Calculated properties

aqueous-phase hydrolysis of the Ge-Te linkage by H3O⁺ in the GeH2(OH)-TeGeH3 cluster representing GeTe, 3 further explicit waters, etchant at 1 mol/L, direct path with no adduct
functional: ωB97M-V/SMD//B3LYP-D4
remark: this method missed its lab check; probably too high, as the hydronium must stay beside the bond
electronic energy of the reactant complex relative to the separated reactants: -45.4 kJ/mol
electronic energy of the first transition state relative to the separated reactants (3 H transfers): 48.9 kJ/mol
electronic energy of the intermediate relative to the separated reactants (with the bond whole): 36.8 kJ/mol
electronic energy of the second transition state relative to the separated reactants (Ge-O forms and Ge-Te breaks): 44.8 kJ/mol
electronic energy of the product complex relative to the separated reactants: -3.4 kJ/mol

α-cristobalite SiO2(101) with single silanols (one OH per surface Si) at 4.9 per nm², reaction O-Ru(C5H5)* + H2 → O-RuH* + CpH (co-reactant's ligand exchange; following O-H* + RuCp2 → O-Ru(C5H5)* + CpH; the grafted Ru is bonded to one O and one OH of the surface), 1.63 nm² cell
functional: r²SCAN+rVV10
remark: this method missed its lab check on barriers; a spin crossing wasn't calculated
activation barrier (from the adsorbed state): 1.45 eV
transition-state energy (relative to the separated reactants): 1.03 eV
reverse barrier (from the adsorbed products): 0.91 eV
overall barrier (largest rise from any state to a later one, desorption included): 3.19 eV

RuAl [Pm-3m], free-standing 0.48 nm diameter [100] nanowire, 4 atoms per repeat, as Al2Ru2
functional: RPBE on rescaled r²SCAN geometries
density of states at the Fermi level: 0.881 states/(eV atom)

splitting of adsorbed SiCl2F into adsorbed SiCl2 and one fluorine adatom on the silicon-terminated (10-11) plane of hexagonal MoSi2
functional: r²SCAN+rVV10//rev-vdW-DF2
remark: the same calculation in rev-vdW-DF2 missed its lab check
activation barrier from the adsorbed reactant: 0.04 eV

gaseous Cr(dmp)3, dmp: 3-dimethylaminopropyl
functional: PBE0-D3(BJ)
dipole moment: 5.75 D
HOMO energy: -5.29 eV
computed HOMO-LUMO gap: 4.89 eV
zero-point energy: 1326.5 kJ/mol
standard entropy at 298 K: 656 J/(mol K)
harmonic wavenumber of the strongest infrared band: 2993 cm-1

amorphous ternary oxide containing indium and gallium in a mole ratio of 1 to 2, O atom (bonded to 2 In and 2 Ga; 3.51 Å from the defect) at interstitial H (charge -1; as a hydroxyl; nearest metals Ga at 2.5 Å, In at 2.6 Å, Ga at 2.6 Å, In at 2.8 Å and Ga at 2.9 Å)
functional: DFT-r2SCAN
remark: such values missed their lab check; a learned potential made the glass; metals trap two of the electrons, and in HSE06 such forms are almost never as stable as charge +1; includes a lasting rearrangement of the glass
quadrupole coupling C_Q of ¹⁷O: -3.64 MHz
field-gradient asymmetry η: 0.41

isolated neutral F–Pt atom pair, lowest electronic state found, relative to the separate atoms
functional: scalar-relativistic CCSD(T)
remark: not checked against measurements
interaction energy (0.25 Å apart): 6743.5 eV
interaction energy (0.3 Å apart): 4334.8 eV
interaction energy (0.35 Å apart): 2893.4 eV
interaction energy (0.4 Å apart): 2010.1 eV
interaction energy (0.45 Å apart): 1438.8 eV
interaction energy (0.5 Å apart): 1046.7 eV

CH2C adsorbed on the Hf/N-terminated HfN(100) surface
functional: rev-vdW-DF2
remark: the program warned about an electronic state
shortest bond from adsorbate C to surface Hf: 2.19 Å
shortest bond from adsorbate H to surface Hf: 2.10 Å
C-C bond length within the adsorbate: 1.33 Å
longest C-H bond length within the adsorbate: 1.17 Å

amorphous In-Ga-Zn oxide (In:Ga:Zn = 5:1:6), O atom (bonded to 3 In and 1 Zn; 3.83 Å from the defect) at an O vacancy (charge 0; the missing O was bonded to 4 In; nearest metals In at 1.5 Å, In at 2.1 Å, In at 2.2 Å, In at 2.6 Å and Zn at 3.7 Å)
functional: LAK on r²SCAN geometries
remark: such values missed their lab check; a learned potential made the glass
quadrupole coupling C_Q of ¹⁷O: -0.81 MHz

amorphous InGaZnO4 (cooled at 3 K/ps), O atom (neighbours Zn at 1.92 Å (which has 4 O), In at 2.06 Å (6 O), In at 2.16 Å (6 O); 2.36 Å from the defect) at interstitial H (charge 0; as H on metal; nearest metals Zn at 1.7 Å, Ga at 2.1 Å, Ga at 2.6 Å, In at 2.9 Å and In at 3.3 Å)
functional: HSE06 on r²SCAN geometries
remark: a learned potential made the glass; the structure isn't a minimum in HSE06; this form is never the stable one in HSE06
net s spin on the atom (in its PAW sphere): 0.006 electrons
net p spin on the atom (in its PAW sphere): 0.133 electrons

polarite (Pd2PbBi), r2SCAN structure, axes b < a < c
functional: HSE06 + Boltzmann transport with a constant mean free path
remark: the same calculation in r2SCAN missed its lab check; a component's sign depends on the scattering that is assumed
ordinary weak-field Hall coefficient at 295 K (negative if electron-like) (field along a): -3.31 ×10⁻¹⁰ m³/C
ordinary weak-field Hall coefficient at 295 K (negative if electron-like) (field along b): 1.11 ×10⁻¹⁰ m³/C
ordinary weak-field Hall coefficient at 295 K (negative if electron-like) (field along c): 1.80 ×10⁻¹⁰ m³/C
ordinary weak-field Hall coefficient at 295 K (negative if electron-like) (averaged over directions): -0.134 ×10⁻¹⁰ m³/C

rutile TiO2, (110) film strained 25% of the way to the lattice of SnO2, space group Ima2, the ideal rutile cell's axes a ≤ b
functional: DFT (LDA)
remark: not checked against measurements; its symmetry isn't settled
lattice constant a: 4.551 Å
lattice constant b: 4.551 Å
lattice constant c: 2.987 Å
volume per formula unit: 30.93 Å³
largest deviation of a cell angle from 90°: 1.1 degrees

reaction SiH2OCH3* → SiHOCH3* + H* on Si-terminated ZrSi2(021) (axes c < a < b)
functional: rev-vdW-DF2
remark: this method missed its lab check
activation barrier from the adsorbed reactant: 0.51 eV

decomposition of I2* to 2 I* on Si-terminated NiSi2(111)
functional: harmonic transition-state theory on rev-vdW-DF2
remark: this method missed its lab check on barriers; no saddle was found on the path
log10 of the backward rate constant in s⁻¹ (300 °C, per site at unit coverages): -2.8
log10 of the reaction probability per collision from the gas (300 °C): 0.0

Ag on Pd's site beside a vacancy of Se in free-standing monolayer PdSe2 (pentagonal)
functional: DFT-HSE06
remark: a charge is only barely stable
most stable charge with Fermi level in mid gap: 0.00 e
highest stable charge: 1 e
lowest stable charge: -1 e

indium-doped wurtzite GaN (33.3% of cation sites), (0001) film at -1% biaxial strain, one quasi-random Ga32In16N48 cell, lowest unconstrained path found for polarization reversal in 48 formula units
functional: DFT-r2SCAN
remark: not checked against measurements
switching barrier: 107.8 meV per formula unit

Si(001) with an overlayer of Al2O3, Al atom (bonded to 5 O at 1.76 to 1.97 Å; 1.9 Å from the defect's centre; 2.1 Å into the amorphous Al2O3 from the interface) at an O vacancy (charge 0; 0.2 Å into the amorphous Al2O3 from the interface) in a stack
functional: r²SCAN ΔSCF on HSE06 geometries
remark: atoms' shifts narrowly missed their lab check; one small model of the interface; includes a wider rearrangement of the stack; the frozen core made Al's shifts 12% off in test molecules
core-level Al 2p binding-energy shift (relative to the mean line inside the amorphous Al2O3 without the defect): -0.27 eV

W(110) (clean surface), reaction Hf(NMe2)4 → C8H23HfN4* + H* (by C-H scission; Hf(NMe2)4 = tetrakis(dimethylamido)hafnium) at a full inhibitor layer of ethanol (bound by EtOH → C2H5O* + ½ H2; 6.7 per nm²), less one molecule per cell,, 1.48 nm² cell, gas at 10 Pa
functional: transition-state theory on optB88-vdW//r²SCAN+rVV10
remark: not checked against measurements; its electronic state is in doubt; the reference layer relaxed to a lower form; with estimated vibrations
Arrhenius activation energy of the reaction from the adsorbed state (250 °C): 1.24 eV
log10 of the rate constant of the reaction from the adsorbed state in s⁻¹ (250 °C): -3.5

bare (010) surface of NiSi (space group Pnma, b < a and b < c), surface Ni atom (bonded to H and 5 Si, and to Si of the adsorbate; 0.2 Å above the adsorbate-free surface's top heavy atom) beside intact adsorbed SiH2(NMe2)2, coverage 0.89 per nm²
functional: r²SCAN ΔSCF on r²SCAN+rVV10 geometries
remark: its lab check passed, but had no case like this; the thin slab distorts; the surface is metastable, as it has a lower form
core-level Ni 2p3/2 binding-energy shift (relative to the substrate's own line): -0.52 eV
initial-state part of the Ni 2p3/2 shift (relative to the substrate's own line): -0.31 eV
final-state (screening) part of the Ni 2p3/2 shift (relative to the substrate's own line): -0.21 eV

InMe3 adsorbed on bare rutile TiO2(110), coverage 0.87 per nm², intact
functional: r²SCAN+rVV10
remark: at best metastable, as a reacted form is lower in r2SCAN+rVV10
deformation energy of the surface: 0.16 eV
deformation energy of the adsorbate: 0.16 eV
interaction energy of the deformed adsorbate and surface: -1.37 eV
nonlocal dispersion term of the adsorption energy: -0.46 eV

ferroelectric orthorhombic HfO2, interstitial Si, in the lowest form on its migration path
functional: DFT-HSE06
remark: a rival form or path lies close; not checked against measurements
relaxation volume (charge +4, Fermi level at the valence band top): 19.1 Å³
relaxation volume (charge +4, Fermi level at the conduction band bottom): 24.8 Å³

homogeneous gas-phase silylation step GeCl4 + SiH2Cl2 → GeCl3SiHCl2 + HCl
functional: transition-state theory with Eckart tunneling on PBE0-D3(BJ)//ωB97X-D3(BJ)
remark: not checked against measurements
log10 of the rate constant in cm³ molecule⁻¹ s⁻¹ (100 °C, high-pressure limit): -45.4
log10 of the rate constant in cm³ molecule⁻¹ s⁻¹ (200 °C, high-pressure limit): -38.8
log10 of the rate constant in cm³ molecule⁻¹ s⁻¹ (300 °C, high-pressure limit): -34.5
log10 of the rate constant in cm³ molecule⁻¹ s⁻¹ (400 °C, high-pressure limit): -31.4

boron-doped wurtzite AlN (4.17% of cation sites), (0001) film at -2% biaxial strain, one quasi-random Al46B2N48 cell
functional: r²SCAN+rVV10
mean Bader charge of Al: 2.50 e
mean Bader charge of B: 2.21 e
mean Bader charge of N: -2.49 e

Ru(0001) (clean surface), reaction Hf(MeCp)2Me(OMe) → C14H19HfO* + H* (by C-H scission; Hf(MeCp)2Me(OMe) = methoxo(methyl)bis(methylcyclopentadienyl)hafnium) at a full inhibitor layer of butanal (bound by butanal → C4H7O* + ½ H2; 3.8 per nm²), less one molecule per cell,, 1.57 nm² cell, gas at 10 Pa
functional: transition-state theory on r²SCAN+rVV10
remark: not checked against measurements; assumes that the H is carried off; with estimated vibrations
log10 of the net rate per site in s⁻¹, ignoring competing reactions (150 °C): -1.7
log10 of the net rate per site in s⁻¹, ignoring competing reactions (250 °C): -2.2
log10 of the net rate per site in s⁻¹, ignoring competing reactions (350 °C): -2.5

single Sn atom inserted into an organosilicate glass network (SiCOH) with a 2:3 ratio of methyl groups to Si atoms, charge +2, Fermi level at mid-gap, mean over cells' lowest sites
functional: r²SCAN+rVV10 on r²SCAN geometries
remark: not checked against measurements; the glass is a bond-switching model
solution energy (against bulk Sn): 3.50 eV
solution energy (against a free Sn atom): 0.11 eV

NbSi2 [P6222]
functional: PBEsol + defect scattering theory
remark: not checked against measurements; this defect holds the excess only below a site fraction of about 4e-08 at 400 °C
residual resistivity per at.% of excess Si (dilute limit, with Nb vacancy as the compensating defect): 111 μΩ cm

lanthanum-doped monoclinic ZrO2, S.G. P21/c, 6.25% cation-site doping, O-site vacancies 1.56% compensating and 1.56% uncompensated, stress-free, one quasi-random Zr30La2O62 cell
functional: r²SCAN+rVV10
mean Bader charge of La: 2.04 e
mean Bader charge of Zr: 2.64 e
mean Bader charge of O: -1.34 e

gas-phase silylation Nb((CH3)3CN)(N(CH3)2)3 + Si2H6 → Nb((CH3)3CN)(N(CH3)2)2(SiH3) + SiH3N(CH3)2
functional: PW6B95-D3(BJ)//ωB97X-D3(BJ)
remark: not checked against measurements
activation enthalpy at 298 K (from separated reactants, singlet path): 32.8 kJ/mol

the reaction Al(N(CH3)3)* → Al* + N(CH3)3* on Al/Co-terminated CoAl(110)
functional: RPBE//rev-vdW-DF2
activation barrier from the adsorbed reactant: 1.03 eV

gaseous RhCl2Br, name: bromodichlororhodium
functional: B2GP-PLYP-D3(BJ)//ωB97X-D3(BJ)
remark: not checked against measurements; a ground state's spin is unsure
vertical ionization energy: 9.54 eV
adiabatic ionization energy: 9.46 eV
adiabatic electron affinity: 3.88 eV

organosilicate glass (SiCOH) with one methyl group to three Si (modelled as Si30C10O55H30), one CH4 molecule, at one cell's bottleneck, centred 1.69 Å from the nearest atom of the undisturbed glass, closest contact H to H 1.99 Å
functional: r²SCAN on r²SCAN+rVV10 geometries
remark: not checked against measurements; the glass is a bond-switching model; a lower path may be missing
barrier to permeation (highest point of the easiest path through the glass, relative to the free gas): 0.78 eV
barrier to diffusion (highest point of the easiest path through the glass, relative to the lowest site): 0.90 eV

amorphous ternary oxide containing indium and gallium in a mole ratio of 3 to 1, O atom (neighbours Ga at 1.92 Å (which has 4 O), In at 2.07 Å (5 O), In at 2.24 Å (6 O)), defect-free, quenched sample 3
functional: DFT-r2SCAN
remark: not checked against measurements; a learned potential made the glass
initial-state O 1s binding-energy shift (relative to its element's mean in the defect-free film): 0.48 eV